formula	symmetry	system	experiment	functional	remark	result
β-germanium nitride	-	Ni substituting for Ge (Ni_Ge), 4.17% Ni doping	-	r²SCAN+rVV10	-	net spin moment of the cell 4 μB; largest spin moment on one atom 1.851 μB
InPPt4	P4/mmm	neutral vacant Pt site (Va_Pt), relative to the pure elements, supercell of 24 atoms	-	MS0	doubtful: it includes the strain energy of another functional's geometry	formation energy 1.4 eV
Cd2InO8Sc3	Cm	neutral vacant O site (Va_O) (site 8 of 8), calculated in a cell of 28 atoms	-	DFT (r2SCAN)	-	mean outward shift of the defect site's first shell of neighbours -0.151 Å; largest shift of a host atom 0.324 Å
Hg2MgTe3	Imm2	(010) slab, 13.8 Å thin film	-	HSEsol	-	ionization potential 5.8 eV
Ag3Pd4	I4/mmm	(001) slab, 14.0 Å thin film	-	PET-OMat-S (machine-learned potential)	-	surface energy 0.9 J/m²
CdS2Te2Zn3	P3m1	(11-20) slab, 6.2 Å thin film	-	DFT (r2SCAN)	-	surface energy 0.3 J/m²
Sc2AsO	R-3m	-	-	DFT (r2SCAN)	-	formation energy -2.2 eV per atom
Ti4Mo	P21/m	(010) surface, 8.7 Å film	-	DFT (r2SCAN)	-	surface energy 2.0 J/m²
Ag4BaMg2	I4/mmm	Cd substituting for Mg (Cd_Mg), 1 of 8 replaced	-	SG4	-	density of states within about 0.4 eV of the Fermi level 0.392 states/eV per atom
A15 niobium-germanium	-	Sc substituting for Nb (Sc_Nb), 4.17% Sc doping	-	hybrid DFT (HSE06)	-	density of states within about 0.4 eV of the Fermi level 0.796 states/eV per atom
InLaRu	P-62m	(10-10) slab, 12.9 Å thin film	-	HISS	-	density of states within about 0.2 eV of the Fermi level 0.409 states/eV per atom
Bi4Si3O12 (bismuth orthosilicate)	I-43d	Te substituting for Bi (Te_Bi), 1 of 8 replaced	-	DFT (r2SCAN)	-	lattice constant a 10.33 Å; mean distance from the doped site to its 3 nearest neighbours 2.049 Å; change in volume per atom 0.629 %
CsCl-type AlGd	-	(110) slab, 7.6 Å thin film	-	hybrid DFT (HSE06)	-	computed band gap 0.0 eV
Cl2CsF2K	I4mm	Ba substituting for Cs (Ba_Cs), 1 of 5 replaced	-	hybrid DFT (HSE06)	-	lattice constant a 3.994 Å; lattice constant c 19.80 Å; mean distance from the doped site to its 5 nearest neighbours 2.553 Å; change in volume per atom -1.943 %
ZrTi4Se10	P-3m1	neutral Se vacancy (site 3 of 5), 45-atom cell	-	BEEF-vdW	-	density of states within about 0.4 eV of the Fermi level 0.457 states/eV per atom
HfNZr2	Immm	(010) slab, 10.9 Å thin film	-	optB88-vdW	-	work function 3.6 eV
V3InC2	P63/mmc	neutral In-on-V antisite (3-fold site), 48-atom cell, from the pure elements	-	hybrid DFT (HSE06)	doubtful: it includes the strain energy of another functional's geometry	formation energy 3.6 eV
Sc3CoAg2	Cmmm	neutral Ag vacancy (next to 6 Ag and 8 Sc), 36-atom cell, from the pure elements	-	DFT-PBEsol	-	formation energy 1.4 eV
NbO8Sc2Ta	P2	-	-	DFT-PBEsol	-	mean electron effective mass 1.96 electron masses
CaBi	P63/mmc	(10-10) surface, 8.4 Å film	-	SG4	-	computed band gap 0.0 eV
BaF8Sr2Zn	P2/m	neutral vacant Sr site (Va_Sr), relative to the pure elements, supercell of 36 atoms	-	r²SCAN+rVV10	doubtful: it includes the strain energy of another functional's geometry	formation energy 13.3 eV
cuprite cuprous oxide	-	(311) slab, 5.1 Å thin film	Cu2O (Pn-3m): ionisation energy 5.15 eV (photoemission threshold)	vdW-DF2	-	ionization potential 5.7 eV
PbO2 (lead dioxide)	Pnma	Re substituting for Pb (Re_Pb), 1 of 8 replaced	-	hybrid DFT (HSE06)	-	density of states within about 0.4 eV of the Fermi level 0.064 states/eV per atom
CaV3O8	C2/m	(110) surface, 4.7 Å film	-	hybrid DFT (HSE06)	-	electron affinity 5.0 eV